Calculated properties

[PBEsol] orthorhombic AlCr2VB4 [Pmmm], neutral N_i center, 32-atom cell, μi = μi(pure element): defect formation energy = 0.1 eV
[PET-OMat-S (machine-learned potential)] tetragonal Al8GaInN10 [P4/m]: formation energy = -0.9 eV per atom
[r2SCAN] MgZrN2 [I41/amd], (101) surface, 12.0 Å film: IP = 4.4 eV
[r2SCAN] anti-ThCr2Si2-type BiLa2O2, Na_Bi center, sublattice concentration 1/5: density of states within about 0.4 eV of the Fermi energy = 0.185 states/eV per atom
[r2SCAN+SOC] (100)-oriented tetragonal ZnAuSrSi2 surface [I-4m2], slab thickness = 6.4 Å: electron work function = 3.8 eV
[LDA] TiV2Mn [Immm]: density of states within about 0.2 eV of the Fermi energy = 1.029 states/eV per atom, mean Fermi velocity ⟨vF⟩ = 3.090 10⁵ m/s
[r2SCAN] LiSr2SiO4F [P21/m], Zn substituting for Li, 1 in 4: energy of substitution = 4.3 eV
[r2SCAN+rVV10+SOC] A15 IrCr3, Mo_Ir center, sublattice concentration 1/8: density of states within about 0.4 eV of the Fermi energy = 1.217 states/eV per atom
[PBEsol] tetragonal InNbTa [I4mm], neutral Nb_Ta center, 27-atom simulation cell: density of states within about 0.4 eV of the Fermi energy = 0.827 states/eV per atom
[PBEsol] tetragonal Pt2LaB2C [I4/mmm]: density of states within about 0.2 eV of the Fermi energy = 0.354 states/eV per atom
[PBEsol] monoclinic Ga2In3Sc3N8 [Cm], neutral In_Ga center (5-fold site), 48-atom cell, μi = μi(pure element): defect formation energy = 0.5 eV
[mTASK] ZrTa2Al4 [I4/mmm], (101) surface, 8.4 Å film: density of states within about 0.2 eV of the Fermi energy = 0.534 states/eV per atom
[r2SCAN] triclinic Mo2TlO2Cl7 [P-1], neutral Mo_i center, 24-atom simulation cell (remark: doubtful): theoretical largest energy gap near the Fermi level = 0.458 eV
[HSE06] (010)-oriented monoclinic Sc6As5Se surface [C2/m], slab thickness = 11.5 Å: theoretical band gap = 0.0 eV
[HSE06] orthorhombic Zn2MgS2Te [Imm2], Ca_Mg center, sublattice concentration 1/5: theoretical largest energy gap near the Fermi level = 1.950 eV, theoretical energy gap between occupied and unoccupied states = 1.950 eV
[PBEsol] orthorhombic TaK3Se2Po2 [Fmm2], I_Po center, sublattice concentration 1/8: M_tot per cell = 0.954 μ_B, maximum atom-resolved spin moment = 0.425 μ_B
[PET-OMat-S+D3(BJ) (machine-learned potential)] monoclinic Ga2Al3N3As2 [C2]: formation energy = -0.6 eV per atom
[r2SCAN] (010)-oriented orthorhombic AgPd5 surface [Cmmm], slab thickness = 11.7 Å: theoretical band gap = 0.0 eV
[r2SCAN] AgPt5Ca6, film with its surfaces parallel to the (010) planes, around 7 Å thick, {110} surface in the parent cubic setting, substitutional Sr on the outermost Ca sites (remark: doubtful): density of states within about 0.2 eV of the Fermi energy = 0.204 states/eV per atom
[HSE06] monoclinic VNbAs2Te2 [C2/c]: maximum atom-resolved spin moment = 2.064 μ_B
[mBEEF] monoclinic Bi2Sn2Au3 [C2/m] (remark: doubtful: it includes the strain energy of another functional's geometry): formation energy = -0.2 eV per atom
[r2SCAN] (100)-oriented tetragonal Ni6SiS2 surface [I4mm], slab thickness = 5.2 Å: E_surf = 1.5 J m⁻²
[HSE06] tetragonal Ta2HfN [P4/nmm]: density of states within about 0.2 eV of the Fermi energy = 0.441 states/eV per atom
[r2SCAN+rVV10] epsilon-InSe, Na_Se center (site 2 of 2), sublattice concentration 1/16 (remark: doubtful: the moment doesn't fit the electron count, so bands are partly filled on this k-mesh): M_tot per cell = 0.804 μ_B, maximum atom-resolved spin moment = 0.066 μ_B
[HSE06] monoclinic WO3 [P21/c], Zn substituting for W (site 2 of 2), 1 in 8 (remark: doubtful): theoretical largest energy gap near the Fermi level = 0.997 eV [experimental value: undoped WO3 (P21/c): band gap = 2.8 eV (approximate)]
[optPBE-vdW] monoclinic Sn16Ga2Ag9 [Cm], pair in the close arrangement (remark: doubtful: it includes the strain energy of another functional's geometry): energy change ΔE on forming the pair from isolated defects = -0.108 eV
[TASK] trigonal Na2H6PtO6 [P-3], atomically thin sheet, 2 ML: theoretical band gap = 3.7 eV
[HSE06] orthorhombic Al2Ga2P3As [Cmm2]: lattice constant a = 7.804 angstrom, lattice constant b = 7.803 angstrom, lattice parameter c = 5.514 angstrom, crystallographic density Dx = 3.573 g/cm³, mean distance to the closest neighbouring atom = 2.381 angstrom, average distance d_avg from Al to the 4 nearest atoms = 2.387 angstrom
[OFR2] trigonal Sn2Ge9Si [P3m1], Ga_Ge center (site 7 of 9), sublattice concentration 1/36 (remark: doubtful): M_tot per cell = 0.460 μ_B, maximum atom-resolved spin moment = 0.022 μ_B
[HSE06] (001)-oriented orthorhombic Rh2Ta surface [Pnma], slab thickness = 8.2 Å (remark: doubtful: it includes the strain energy of another functional's geometry): E_surf = 2.5 J m⁻²
[HSE06+D3(BJ)] WMo2SnS8 [P-6m2], Se substituting for S (site 1 of 4), 1 in 24: theoretical largest energy gap near the Fermi level = 0.480 eV, theoretical energy gap between occupied and unoccupied states = 0.480 eV
[HSE12s] orthorhombic Mg2AsSb3 [Cmc21]: strong-absorption edge at α = 10 × 10⁴ cm⁻¹ = 1.091 eV, 589 nm reflectivity = 31.06 %, refractive index n (λ = 589 nm) = 2.921, extinction coefficient k at 589 nm = 1.254, refractive index n (λ = 193 nm) = 1.409, extinction coefficient k at 193 nm = 2.210